Compound & Case & Method & Remark & Result \\
\hline
S-site-doped 2H-MoS2 (P63/mmc) with an atomic ratio N/(S + N) of 2.08% (7.7×10²⁰ cm⁻³) & neutral dopants periodically arranged in the layered bulk, cell fixed to the undoped r2SCAN+rVV10 one, spin-orbit interaction omitted & r2SCAN on r2SCAN+rVV10 geometries & not checked against measurements & energy of the conduction valley at K relative to the band edge in the undoped host 0.065 eV; variation with doping of Ec,K − E_CBM -0.091 eV \\
2H-MoS2 (P63/mmc) with Fe on 4.17% of the Mo sites (7.7×10²⁰ cm⁻³) & bulk layered crystal, periodic array of neutral dopants, at the undoped r2SCAN+rVV10 lattice, site symmetry mm2, no spin-orbit coupling & r2SCAN on r2SCAN+rVV10 geometries & not checked against measurements; another form is close in energy, and other methods may prefer it & energy of the conduction valley at K relative to the band edge in the undoped host 0.065 eV; variation with doping of Ec,K − E_CBM -0.035 eV \\
Mo-site-doped 2H-MoS2 (P63/mmc) with an atomic ratio Nb/(Mo + Nb) of 3.12% (5.8×10²⁰ cm⁻³) & neutral dopants periodically arranged in the layered bulk, cell fixed to the undoped r2SCAN+rVV10 one, spin-orbit interaction omitted & LAK on r2SCAN+rVV10 geometries & not checked against measurements & energy of the conduction valley at K relative to the band edge in the undoped host 0.038 eV; variation with doping of Ec,K − E_CBM 0.009 eV \\
Te-site-doped 2H-MoTe2 (P63/mmc) with an atomic ratio Br/(Te + Br) of 1% (2.6×10²⁰ cm⁻³) & bulk vdW solid, neutral dopant array, undoped-host lattice parameters from r2SCAN+rVV10, site point group m, SOC off & r2SCAN on r2SCAN+rVV10 geometries & not checked against measurements; another form is close in energy, and other methods may prefer it & energy of the conduction valley at K relative to the band edge in the undoped host 0.138 eV; variation with doping of Ec,K − E_CBM -0.012 eV; Ev − Ev,K (undoped host) 0.071 eV; shift on doping of the K hole-valley depth below the valence band maximum -0.004 eV \\